First-principles data

## A-type yttrium oxide (P-3m1, no. 164), +1.6% isotropic strain within the (0001) plane
DD-r2SCANH results
theoretical Eg^dir: 7.083 eV
experimental value: unstrained Y2O3 (Ia-3): band gap 5.6 eV (approximate value)

## orthorhombic Ba2MgAs2 (Cmc21, no. 36)
DD-r2SCANH results
theoretical Eg^dir: 1.855 eV